First-principles data

[BEEF-vdW] BiSc2Te in R-3m, no. 166: energy of formation = -0.8 eV per atom